First-principles data

compound; space group; case; functional; remark; result
CuSbTe; P213; Br substituting for Te, 1 in 8; GGA-PBEsol; -; DOS within ~0.4 eV of EF 0.493 states/eV per atom
NaCl-type ScS; -; Sc-site Li, 6.25% Li substitution; r²SCAN; -; DOS within ~0.4 eV of EF 0.490 states/eV per atom
tantalum sulfide TaS2; R-3m; -; SCAN+rVV10; -; DOS within ~0.4 eV of EF 0.425 states/eV per atom
A15 IrV3; Pm-3n; vanadium-site Sb, 1-in-24 replacement; rev-vdW-DF2; -; DOS within ~0.4 eV of EF 0.842 states/eV per atom
C14 Laves phase Re2U; -; -; GGA-PBEsol; -; DOS within ~0.4 eV of EF 1.737 states/eV per atom
titanium cobalt silicide TiCoSi; P4/nmm; neutral Co on the Ti site, 24-atom host supercell; GGA-PBEsol; -; "DOS within ~0.4 eV of EF 0.781 states/eV per atom; spin polarisation near the Fermi level -1.49 %; net spin magnetic moment per cell 1.263 Bohr magnetons; maximum local spin moment 0.995 Bohr magnetons"
moncheite (PtTe2); -; Pt-site Sb, 1-in-9 replacement; r²SCAN; -; DOS within ~0.4 eV of EF 0.356 states/eV per atom
rhodium nickel boride Rh3NiB2; C2/m; neutral Ni vacancy, 36-atom host supercell; BLYP; -; DOS within ~0.4 eV of EF 0.642 states/eV per atom
vanadium sulfide V9S8; P1; neutral vanadium vacancy (site 5 of 9), 34-atom host supercell; GGA-PBEsol; doubtful: the average over energy may be far from the value at the Fermi level itself, and can even change the other way; DOS within ~0.4 eV of EF 0.660 states/eV per atom
strontium zinc gallium germanide Sr2ZnGa4Ge3; P-4m2; -; GGA-PBEsol; -; DOS within ~0.4 eV of EF 0.300 states/eV per atom
Ni2CuTeO6; R3; Cu-site Bi, 1-in-4 replacement; r²SCAN; doubtful: the cells may differ in a second way, such as a distortion that only some of them made, so their differences needn't come from the stated change; DOS within ~0.4 eV of EF 0.109 states/eV per atom
UNi4In; F-43m; Pb substituting for In, 1 in 4; GGA-PBEsol; doubtful; "DOS within ~0.4 eV of EF 1.667 states/eV per atom; net spin magnetic moment per cell 2.17 Bohr magnetons; maximum local spin moment 0.629 Bohr magnetons"
NiAg7; Fm-3m; Cd substituting for Ag (next to 12 Ag), 1 in 28; r2SCAN+rVV10; -; DOS within ~0.4 eV of EF 0.334 states/eV per atom
Y3Pd2; R-3; neutral H interstitial, 30-atom cell; r2SCAN+D3(BJ)-ATM; -; DOS within ~0.4 eV of EF 0.892 states/eV per atom
Mg4FePt5Pd4 intermetallic; C2/m; closely spaced impurity pair; r²SCAN; -; "DOS within ~0.4 eV of EF 0.495 states/eV per atom; spin polarisation near the Fermi level -21.44 %; net spin magnetic moment per cell 7.864 Bohr magnetons; maximum local spin moment 3.411 Bohr magnetons; pair binding energy (negative = bound) 0.202 eV"
MoRu4Al3 intermetallic; I4/mmm; -; SG4; -; DOS within ~0.4 eV of EF 0.490 states/eV per atom
K2RuBr6; Fm-3m; -; GGA-PBEsol; -; "DOS within ~0.4 eV of EF 0.473 states/eV per atom; spin polarisation near the Fermi level -68.75 %; maximum local spin moment 1.324 Bohr magnetons"
Co4GaAl3 intermetallic; Pmmm; Al-site Fe (site 2 of 2), 1-in-12 replacement; GGA-PBEsol; -; "DOS within ~0.4 eV of EF 0.551 states/eV per atom; spin polarisation near the Fermi level 4.53 %; net spin magnetic moment per cell 5.508 Bohr magnetons; maximum local spin moment 2.808 Bohr magnetons"
Al3Ga5N6As2; P3m1; As-site Ge (next to 4 Ga), 1-in-6 replacement; r2SCAN+SOC; -; DOS within ~0.4 eV of EF 0.091 states/eV per atom
palladium nickel germanide PdNiGe; P4/nmm; Pd-site Pb, 1-in-8 replacement; LAK; -; DOS within ~0.4 eV of EF 0.389 states/eV per atom
VTi2CN2; I4mm; neutral N vacancy (next to 5 Ti and 1 V), 30-atom host supercell; vdW-DF-cx; -; DOS within ~0.4 eV of EF 0.463 states/eV per atom
Sc8Se3S3; C2/m; -; SG4; -; DOS within ~0.4 eV of EF 0.567 states/eV per atom
barium zirconium ruthenium oxide Ba3ZrRu2O9; P63/mmc; Ru-site W, 1-in-4 replacement; HSE; doubtful: the run may have ended in a false, metastable or unconverged electronic or spin state; DOS within ~0.4 eV of EF 0.285 states/eV per atom
BaSrAl4; F-43m; neutral Al vacancy, 24-atom cell; HSE; -; DOS within ~0.4 eV of EF 0.436 states/eV per atom